We ran r²SCAN on r²SCAN+rVV10 geometries on a C atom (bonded to 3 H and Si) of intact adsorbed SiMeCl3 on amorphous Al2O3 with 7.2 OH per nm² (coverage 0.90 per nm²) (remark: one small patch, and a learned potential made the glass; the surface is metastable, as it has a lower form; at best metastable, as a reacted form is lower; a bond of the surface opens) and found that its ground-state QTAIM charge of C is -0.76 e, its Bader charge on core-ionised C, counting the hole's positive charge is -1.42 e and its Bader electrons gained by the adsorbate upon core-hole creation (overestimates the charge transfer) is 0.09.

When an O atom (neighbours Zn at 1.97 Å (which has 3 O), Zn at 1.99 Å (4 O), Zn at 2.00 Å (4 O), In at 2.33 Å (6 O); 2.31 Å from the defect) at an O vacancy (charge +1; the missing O was bonded to 4 Zn; nearest metals Zn at 1.8 Å, Zn at 1.8 Å, Zn at 1.9 Å, Zn at 2.1 Å and Ga at 3.4 Å) in amorphous InGaZnO_x (In/Ga/Zn molar ratio 5/1/6) is calculated with r²SCAN (remark: not checked against measurements; a learned potential made the glass; it may ionize in a larger cell; this form is never the stable one in HSE06), the ¹⁷O a_iso is -47.2 MHz, the principal ¹⁷O HFCC (smallest in magnitude) is -39.9 MHz, the ¹⁷O hyperfine tensor eigenvalue of second-largest magnitude is -40.2 MHz and the largest-magnitude principal component of the oxygen-17 hyperfine interaction is -61.4 MHz.

We ran LAK on r²SCAN geometries on an O atom (bonded to 4 In; 3.71 Å from the defect) at an O vacancy (charge +2; the missing O was bonded to 2 In and 1 Ga; nearest metals In at 2.1 Å, Ga at 2.4 Å, In at 2.8 Å, In at 3.1 Å and In at 3.5 Å) in amorphous indium-gallium oxide (3:1 In:Ga) (remark: such values missed their lab check; a learned potential made the glass; includes a lasting rearrangement of the glass) and found that its oxygen-17 quadrupolar coupling C_Q is 2.26 MHz.

When an O atom (bonded to 2 In, 1 Ga and 1 Zn; 3.09 Å from the defect) at an O vacancy (charge +2; the missing O was bonded to 1 In, 1 Ga and 1 Zn; nearest metals In at 2.8 Å, Zn at 2.9 Å, Ga at 3.1 Å, In at 3.3 Å and Ga at 3.5 Å) in amorphous In-Ga-Zn oxide (In:Ga:Zn = 2:3:1) is calculated with r²SCAN (remark: not checked against measurements; a learned potential made the glass; includes a lasting rearrangement of the glass; without the cell's charged background, about 0.2 eV higher per unit of positive charge; with the core hole its sign may differ), the O 1s binding energy shift without final-state effects, relative to the O average in the defect-free film is -0.20 eV and the change in the atom's initial-state O 1s binding energy on introducing the defect is -0.44 eV.

We ran r²SCAN ΔSCF on the Mg_Si-C_Si associate in alpha-quartz silica (charge -2, atom: C with 4 O at 1.28 to 1.46 Å, part of the defect) (remark: such values missed their lab check) and found that its C 1s core-level shift with respect to C_Si in the 0 charge state is -2.88 eV, its initial-state contribution to the C 1s core-level shift relative to substitutional C on the Si site in charge state 0 is -2.88 eV and its final-state component of the C 1s CLS (vs. C_Si with q = 0) is 0.00 eV.

We ran ωB97M-V//ωB97X-D3(BJ) on the gas-phase electron–WO₂F collision process yielding the WOF⁺ fragment ion, a neutral O atom and 2 free electrons (remark: not checked against measurements) and found that its 0 K thermochemical threshold energy is 15.82 eV.

We ran GGA-PBEsol on a 4-atom Cu nanocluster on a single-layer 1T-PtSe₂ nanosheet (lowest-energy structure found, unreacted with the surface) (remark: the same calculation in r2SCAN+rVV10 missed its lab check; rests on an intact structure that is metastable against reacting with the surface) and found that its detachment energy of one atom to an isolated adatom is 0.82 eV.

When gas-phase negative ion formation via e⁻ + GeH₃I → GeH₂I + H⁻ is calculated with CCSD(T)//ωB97X-D3(BJ) (remark: not checked against measurements), the 0 K thermochemical threshold energy is 2.75 eV.

When the gas-phase dissociation dmap → (CH3)2NCH2C(O)CH3 + H (parent molecule: 1-dimethylamino-2-propoxyl radical) is calculated with CCSD(T)//ωB97X-D3(BJ) (remark: not checked against measurements), the bond dissociation energy (BDE) at 0 K is 0.55 eV.

When a Ga atom (with a share of the trapped electrons; neighbours O at 1.84, 1.88 and 1.98 Å; nearest metal In at 2.65 Å; 2.17 Å from the defect) at an O vacancy holding one H (charge -1; as H on metal; the missing O was bonded to 3 In and 1 Ga; nearest metals Ga at 2.0 Å, Ga at 2.2 Å, In at 2.3 Å, In at 2.3 Å and In at 2.9 Å) in amorphous InGaZnO4 is calculated with r²SCAN ΔSCF (remark: not checked against measurements; a learned potential made the glass; metals trap two of the electrons, and in HSE06 such forms are almost never as stable as charge +1; includes a lasting rearrangement of the glass; without the cell's charged background, about 0.2 eV higher per unit of positive charge), the Ga 2p core-level binding energy shift relative to the Ga average in the defect-free film is -0.01 eV.

We ran r²SCAN on an O atom (bonded to 3 In; 2.28 Å from the defect) at an O vacancy holding two H (charge +2; as one H on metal and a hydroxyl; the missing O was bonded to 4 In; nearest metals In at 1.9 Å, In at 2.2 Å, In at 2.3 Å, In at 2.5 Å and In at 3.7 Å) in In₂O₃ in the amorphous phase (remark: such values missed their lab check; a learned potential made the glass) and found that its oxygen-17 quadrupolar coupling C_Q is 3.26 MHz and its electric-field-gradient (EFG) asymmetry η is 0.13.

When As substituting for Si at the coincidence interface of C54 TiSi2(001) with Ru(0001) (most stable site, one solute atom per 0.79 nm², matched at 1:3 surface cells, rotated by 29.9°, Ru strained by 2% and 1.4%, with a the shortest axis and c the longest) is calculated with r²SCAN (remark: an idealized interface, with no sites tried inside the Ru), the solute-to-nearest-Ti distance for the As solute is 2.52 Å, the solute-to-nearest-Si distance for the As solute is 2.58 Å, the net atomic charge of the As solute (Bader) is -0.96 e and the As solute Voronoi volume is 14.6 Å3.

When ZB Ga₀.₇₅Sc₀.₂₅N containing 12.5% lanthanum (cation basis) (zero stress, one Ga₃₀Sc₁₂La₆N₄₈ special quasirandom structure (SQS)) is calculated with r²SCAN+rVV10 (remark: not checked against measurements), the E − Ewz is 55.1 meV per formula unit.

When the reaction cyclo[C(CH2CH3)(SiCl2)CHCHCHCH]* → (EtCp)* + SiCl2* on Ni/Si-terminated NiSi(111) is calculated with harmonic transition-state theory on r²SCAN+rVV10//rev-vdW-DF2 (remark: the same calculation in rev-vdW-DF2 missed its lab check on barriers; a lower path, on which other bonds change too, may exist; a much lower path may exist), the log10 k_fwd (s⁻¹) at 200 °C is -5.0, the log10 k_fwd (s⁻¹) at 300 °C is -1.7, the log10 k_fwd (s⁻¹) at 400 °C is 0.6 and the log10(k_rev/s⁻¹) at 300 °C, per site at unit coverages is -8.3.

When MoF₂(OH)⁺ → MoF(OH)⁺ + F (gas phase) is calculated with ωB97M-V//ωB97X-D3(BJ) (remark: not checked against measurements), the dissociation energy D_0 is 4.69 eV.

We ran ωB97M-V/SMD//B3LYP-D4 on the third transition state in the aqueous cleavage of the Si-H bond of Si(NH2)3-H (a cluster model of hydrogen-rich nitride or polysilazane) by OH⁻ (3 further explicit waters, etchant at 1 mol/L, associative path; at this point: H transfer) and found that its IAO charge on the central Si atom is 1.77 e and its IAO partial charge of the leaving hydrogen atom is -0.44 e.

We ran HSE on in-plane Mo_Te + V_Te pair in a suspended 2H-MoTe₂ monolayer (remark: the defect holds the carrier little better than the perfect sheet does; such values missed their lab check) and found that its (-1/-2) CTL above the VBM is 1.67 eV, its (-1/-2) CTL below the CBM is -0.10 eV and its (-1/-2) charge transition level relative to the vacuum level is -3.55 eV.

We ran rev-vdW-DF2//r²SCAN+rVV10 on the etch step (*Si)2(*SiH)Si(OH) + H2O(g) → (*Si)(*SiH)Si(OH)2 + *SiH (H2O breaking the Si-Si back bond) on Si(100)-(2×1), with one OH and one H on each dimer, and every OH on the same side of the row (1.18 nm² cell) (remark: not checked against measurements) and found that its E_ads before reaction (negative = bound) is -0.65 eV and its reaction energy with the separated reactants as the zero of energy is -0.50 eV.

When the reaction SiI3CH3* → CH3* + SiI3* on Si-terminated tetragonal WSi2(112) is calculated with r²SCAN+rVV10//rev-vdW-DF2 (remark: the same calculation in rev-vdW-DF2 missed its lab check; only an estimate, as no saddle converged), the intrinsic activation energy of the surface step, from the adsorbed reactant is 1.50 eV and the energy of the activated complex relative to the reactant in the gas phase is 0.71 eV.

When a Cl atom (in Cl3Si; bonded to Si, and to Ti of the surface; one of 2 alike) of reacted SiCl4 (split into Cl3Si (on Si and Ti) and Cl (on Ti)) on bare C54-phase TiSi₂(001) (coverage 0.64 × 10¹⁴ cm⁻²) is calculated with PBEsol ΔSCF on r²SCAN+rVV10 geometries (remark: not checked against measurements; the thin slab distorts; the surface is metastable, as it has a lower form; other products may be lower), the Cl 2p3/2 core-level shift (CLS) from Cl bound to Si in gas-phase SiCl₄ after conversion to the vacuum scale by adding the adsorbate-free surface's work function is -2.76 eV.

When Bᵢ in baddeleyite-type hafnia (charge +2, spin 1/2, about C1 symmetry, nucleus: O with 1 B at 1.48 Å and 3 Hf at 2.20 to 2.26 Å, 1.48 Å from the atom with the most spin) is calculated with HSE (remark: this charge is never the stable one), the ¹⁷O A_iso is -16.4 MHz, the ¹⁷O axial hyperfine parameter b with A∥ = a + 2b is -6.10 MHz, the nuclear quadrupole coupling constant of ¹⁷O is -3.12 MHz, the EFG asymmetry (Vxx − Vyy)/Vzz is 0.39, the spin density integrated over the atom's Voronoi cell is 0.039 electrons and the s-orbital spin population in the atom's PAW sphere is 0.002 electrons.

When the bound N–vacancy pair, with the vacancy on the Al site, in scandium trialuminide in Pm3̄m (relative to the vacancy-free host, N adjacent to 3 Al and 2 Sc, NH₃ as N source and H₂ as by-product, pure Al as reservoir for the removed Al) is calculated with RPBE on rescaled r²SCAN geometries (remark: not checked against measurements), the heat of solution without zero-point correction is 1.41 eV and the zero-point-corrected dissolution energy (zero-point term from r²SCAN) is 1.00 eV.

When the gas-phase reaction GeI4 + HF → GeFI3 + HI is calculated with ωB97M(2)//PBE0-D3(BJ) (remark: not checked against measurements; the barrier from the reactants' complex may be much higher), the single-step enthalpy barrier at 298 K from separated reactants is 130.2 kJ/mol.

When the reaction 2 Ni(acac)2(g) + 1/2 Si2Cl6(g) + 7/2 H2(g) → Ni2Si(s) + 4 CH3C(O)CHCCH2(g) + 3 HCl(g) + 4 H2O(g) (acac: acetylacetonate) is calculated with optB88-vdW//rev-vdW-DF2 (remark: this method missed its lab check, putting depositions too far uphill), the ΔE_elec of reaction is 7.89 eV, the Gibbs free energy of reaction at 200 °C and 1 bar partial pressure of each gas is 2.97 eV, the Gibbs free energy of reaction at 300 °C and 1 bar partial pressure of each gas is 1.98 eV and the Gibbs free energy of reaction at 400 °C and 1 bar partial pressure of each gas is 1.00 eV.